{"compound": "ZrO2:(Zn,W) in the polar Pca2₁ phase, on 6.25% and 6.25% of cation sites respectively", "system": "stress-free, one quasi-random Zr28Zn2W2O64 cell, single domain, axis 1 the long one and 3 along the polarization as counted from fluorite", "method": "HSE06", "remark": "not checked against measurements", "piezoelectric constant e33 [C/m²]": -1.84, "piezoelectric constant e31 [C/m²]": -3.09, "piezoelectric constant e32 [C/m²]": -2.29, "piezoelectric constant e15 [C/m²]": -0.41, "piezoelectric constant e24 [C/m²]": 0.55}
{"compound": "polar orthorhombic (Pca21) Hf0.75Zr0.25O2 with Ge on 3.12% of the cation sites", "system": "stress-free, one quasi-random Hf23Zr8GeO64 cell, single domain, axis 1 the long one and 3 along the polarization as counted from fluorite", "method": "HSE06", "remark": "not checked against measurements", "piezoelectric constant e33 [C/m²]": -1.48, "piezoelectric constant e31 [C/m²]": -2.32, "piezoelectric constant e32 [C/m²]": -1.57, "piezoelectric constant e15 [C/m²]": -0.45, "piezoelectric constant e24 [C/m²]": 0.62}
{"compound": "HfO2:(Mg,Ta) in the polar Pca2₁ phase, on 3.12% and 6.25% of cation sites respectively", "system": "stress-free, one quasi-random Hf29Ta2MgO64 cell, single domain, axis 1 the long one and 3 along the polarization as counted from fluorite", "method": "r²SCAN+rVV10", "remark": "not checked against measurements", "piezoelectric constant e33 [C/m²]": -1.41, "piezoelectric constant e31 [C/m²]": -1.72, "piezoelectric constant e32 [C/m²]": -1.47, "piezoelectric constant e15 [C/m²]": -0.26, "piezoelectric constant e24 [C/m²]": 0.63}
{"compound": "wurtzite Zn0.67Mg0.33O doped with Sc (12.5% of cation sites), charge-compensated by cation vacancies (6.25% of cation sites)", "system": "stress-free, one quasi-random Zn23Mg16Sc6O48 cell, single domain", "method": "PBEsol", "remark": "not checked against measurements; functionals disagree widely", "piezoelectric constant e33 [C/m²]": 2.18}
{"compound": "Hf0.5Zr0.5O2:(La,Mo) in the polar Pca2₁ phase, on 12.5% and 6.25% of cation sites respectively", "system": "stress-free, one quasi-random Hf13Zr13La4Mo2O64 cell, single domain, axis 1 the long one and 3 along the polarization as counted from fluorite", "method": "r2SCAN", "remark": "not checked against measurements", "piezoelectric constant e33 [C/m²]": -1.82, "piezoelectric constant e31 [C/m²]": -2.80, "piezoelectric constant e32 [C/m²]": -1.44, "piezoelectric constant e15 [C/m²]": -0.30, "piezoelectric constant e24 [C/m²]": 0.54}
{"compound": "zinc-doped wurtzite BeO (25% of cation sites)", "system": "stress-free, one quasi-random Be36Zn12O48 cell, single domain", "method": "PBEsol", "remark": "not checked against measurements", "piezoelectric constant e33 [C/m²]": 0.62, "piezoelectric constant e31 [C/m²]": -0.36, "piezoelectric constant e15 [C/m²]": -0.20, "piezoelectric constant e31,f of a clamped film [C/m²]": -0.54}
{"compound": "polar orthorhombic (Pca21) Hf0.5Zr0.5O2 with Ti on 12.5% of the cation sites", "system": "(001) film at -2% biaxial strain, one quasi-random Hf14Zr14Ti4O64 cell, single domain, axis 1 the long one and 3 along the polarization as counted from fluorite", "method": "LDA", "remark": "not checked against measurements", "piezoelectric constant e33 [C/m²]": -0.94, "piezoelectric constant e31 [C/m²]": -0.91, "piezoelectric constant e32 [C/m²]": -1.78, "piezoelectric constant e15 [C/m²]": -0.08, "piezoelectric constant e24 [C/m²]": 1.00}